DFT (r2SCAN) predicts that orthorhombic Ag₂Te₃ [Fdd2] (applied [001]–[100] shear of +1.8%) has a mean distance to the nearest neighbour of 2.762 Å, a shortest distance from Te to its first shell of neighbours of 2.736 Å and a longest distance from Te to its first shell of neighbours of 3.260 Å. DFT (PBEsol) gives FeSn2 [I4/mcm] (+3% shear strain between [100] and [001]) a mean distance to the nearest neighbour of 2.687 Å, a shortest distance from Sn to its first shell of neighbours of 2.716 Å and a longest distance from Sn to its first shell of neighbours of 3.417 Å. DFT (r2SCAN) predicts that monoclinic ordered Hf₀.₅Ti₀.₅TaSi₄ [P2] (applied [001]–[010] shear of +6.75%) has a mean distance to the nearest neighbour of 2.534 Å, a shortest distance from Ta to its first shell of neighbours of 2.596 Å and a longest distance from Ta to its first shell of neighbours of 3.394 Å. DFT (r2SCAN) gives orthorhombic ZnAl₅ [Cmmm] (cell parameters taken from ZnGa₅) a mean distance to the nearest neighbour of 2.807 Å and a mean distance from the Al site to its 12 nearest neighbours of 2.904 Å. hybrid DFT (HSE06) predicts that trigonal CaRhO₆Br [P312] (-2.4% equibiaxial strain in (0001)) (remark: doubtful: two programs disagree under PBEsol) has a mean distance to the nearest neighbour of 1.870 Å. DFT (r2SCAN) predicts that trirutile MgBi₂O₆ (under biaxial strain of +2% in the (001) plane, other dimensions fixed) has a mean distance to the nearest neighbour of 2.113 Å, a shortest distance from Bi to its first shell of neighbours of 2.113 Å and a longest distance from Bi to its first shell of neighbours of 2.149 Å. DFT (r2SCAN) gives tetragonal Y₂BiO₂ [I4/mmm] (+3.6% strain along the [100] axis, no transverse cell relaxation) a mean distance to the nearest neighbour of 2.502 Å, a shortest distance from O to its first shell of neighbours of 2.224 Å and a longest distance from O to its first shell of neighbours of 2.262 Å. r2SCAN+D3(BJ) predicts that orthorhombic BiSCl [Pnma] (cell parameters taken from BiSBr) has a mean distance to the nearest neighbour of 2.694 Å and a mean distance from the Cl site to its 2 nearest neighbours of 2.885 Å. DFT (PBEsol) predicts that orthorhombic SrTiO₃ [Amm2] (cell parameters taken from BaTiO₃) has a mean distance to the nearest neighbour of 2.034 Å and a mean distance from the Sr site to its 12 nearest neighbours of 2.834 Å. hybrid DFT (HSE06) predicts that monoclinic Pb₂YNbO₆ [C2/m] (under biaxial strain of +2.4% in the (001) plane, other dimensions fixed) has a mean distance to the nearest neighbour of 2.147 Å, a shortest distance from Y to its first shell of neighbours of 2.288 Å and a longest distance from Y to its first shell of neighbours of 2.290 Å. DFT (r2SCAN) gives rhombohedral TiV₂CrC₄ [R3m] (under biaxial strain of +1.5% in the (0001) plane, other dimensions fixed) a mean distance to the nearest neighbour of 2.092 Å, a shortest distance from Ti to its first shell of neighbours of 2.145 Å and a longest distance from Ti to its first shell of neighbours of 2.154 Å. DFT (r2SCAN) gives a 2D sheet of SnMoS₄ (+3.2% equibiaxial in-plane strain) a mean distance to the nearest neighbour of 2.443 Å, a height between the outermost atoms of 3.146 Å, a shortest distance from Sn to its first shell of neighbours of 2.626 Å and a longest distance from Sn to its first shell of neighbours of 2.845 Å. DFT (PBEsol) predicts that orthorhombic Lu₃SiN [Cmcm] (cell parameters taken from Y₃SiN) has a mean distance to the nearest neighbour of 2.508 Å and a mean distance from the Lu site to its 2 nearest neighbours of 2.406 Å. DFT (PBEsol) predicts that monoclinic In₂Se [C2/m] (cell parameters taken from In₂Te) has a mean distance to the nearest neighbour of 2.860 Å and a mean distance from the Se site to its 5 nearest neighbours of 2.938 Å. DFT (r2SCAN) predicts that rhombohedral Au₂NiSn [R3m] (applied [11̄00]–[0001] shear of +5.4%) has a mean distance to the nearest neighbour of 2.570 Å, a shortest distance from Au to its first shell of neighbours of 2.585 Å and a longest distance from Au to its first shell of neighbours of 3.026 Å. DFT (r2SCAN) gives tetragonal ZnPb₄S₂Se₃ [I4̄m2] (cell parameters taken from ZnHg₄S₂Se₃) a mean distance to the nearest neighbour of 2.559 Å and a mean distance from the Pb site to its 4 nearest neighbours of 2.709 Å. DFT (r2SCAN) gives trigonal ordered Hf₀.₅Zr₀.₅Fe₂ [P3̄m1] (cell parameters taken from HfTiFe₄) a mean distance to the nearest neighbour of 2.580 Å and a mean distance from the Zr site to its 16 nearest neighbours of 2.915 Å. DFT (r2SCAN) predicts that Ti4PbN2 [Cmcm] (on the lattice of Ti4GeN2) has a mean distance to the nearest neighbour of 2.152 Å and a mean distance from the Pb site to its 6 nearest neighbours of 2.682 Å. DFT (PBEsol) gives tetragonal Ti₂Cu₄Ni₂B [I4/mmm] (cell parameters taken from Ti₂Rh₄Ni₂B) a mean distance to the nearest neighbour of 2.152 Å and a mean distance from the Cu site to its first shell of neighbours of 2.055 Å. DFT (PBEsol) predicts that trigonal BaTiSe₃ [P3m1] (applied [0001]–[112̄0] shear of +3%) has a mean distance to the nearest neighbour of 2.682 Å, a shortest distance from Ba to its first shell of neighbours of 3.107 Å and a longest distance from Ba to its first shell of neighbours of 3.380 Å. DFT (r2SCAN) gives rhombohedral CdIrF₆ [R3̄] (cell parameters taken from HgIrF₆) a mean distance to the nearest neighbour of 1.981 Å and a mean distance from the Cd site to its 6 nearest neighbours of 2.239 Å. DFT (PBEsol) gives tetragonal FeO [I4/mmm] (cell parameters taken from FeN) a mean distance to the nearest neighbour of 2.001 Å and a mean distance from the O site to its 6 nearest neighbours of 2.006 Å. r2SCAN+D3(BJ) predicts that monoclinic TeBr [C2/m] (applied [010]–[100] shear of +1.12%) has a mean distance to the nearest neighbour of 2.744 Å, a shortest distance from Br to its first shell of neighbours of 2.569 Å and a longest distance from Br to its first shell of neighbours of 2.940 Å. DFT (PBEsol) gives tetragonal LaB₆ [P4/mmm] (cell parameters taken from PuB₆) a mean distance to the nearest neighbour of 1.819 Å and a mean distance from the La site to its 24 nearest neighbours of 2.994 Å. DFT (r2SCAN) gives monoclinic NbW₂Mo₈ [C2/m] (under biaxial strain of +2.4% in the (001) plane, other dimensions fixed) a mean distance to the nearest neighbour of 2.733 Å, a shortest distance from Nb to its first shell of neighbours of 2.755 Å and a longest distance from Nb to its first shell of neighbours of 2.830 Å. hybrid DFT (HSE06) predicts that monoclinic Pb₅HgSe₆ [C2/m] (under biaxial strain of +1.5% in the (001) plane, other dimensions fixed) has a mean distance to the nearest neighbour of 2.964 Å, a shortest distance from Pb to its first shell of neighbours of 2.983 Å and a longest distance from Pb to its first shell of neighbours of 3.293 Å. hybrid DFT (HSE06) gives monoclinic CsNaZnS₂ [C2/c] (+3% strain along the [100] axis, no transverse cell relaxation) a mean distance to the nearest neighbour of 2.697 Å, a shortest distance from S to its first shell of neighbours of 2.387 Å and a longest distance from S to its first shell of neighbours of 2.427 Å. r2SCAN+rVV10 gives NbSnPtS6 [P3m1] (+2.25% shear strain between [1-100] and [11-20]) a mean distance to the nearest neighbour of 2.468 Å, a shortest distance from Sn to its first shell of neighbours of 2.525 Å and a longest distance from Sn to its first shell of neighbours of 2.551 Å. DFT (r2SCAN) predicts that tetragonal Sc₂Pb [P4/nmm] (cell parameters taken from Sc₂Sb) has a mean distance to the nearest neighbour of 2.971 Å and a mean distance from the Pb site to its 9 nearest neighbours of 3.032 Å. DFT (PBEsol) gives cubic LiRu₃C [Pm3̄m] (cell parameters taken from LiFe₃C) a mean distance to the nearest neighbour of 2.021 Å and a mean distance from the Ru site to its 2 nearest neighbours of 1.867 Å. DFT (r2SCAN) predicts that VCoSi [Pnma] (+1.8% shear strain between [100] and [010]) has a mean distance to the nearest neighbour of 2.304 Å, a shortest distance from V to its first shell of neighbours of 2.474 Å and a longest distance from V to its first shell of neighbours of 3.124 Å. DFT (PBEsol) predicts that trigonal Sr₂NiPtO₆ [P3̄m1] (cell parameters taken from Ba₂NiPtO₆) has a mean distance to the nearest neighbour of 2.052 Å and a mean distance from the Sr site to its first shell of neighbours of 3.027 Å.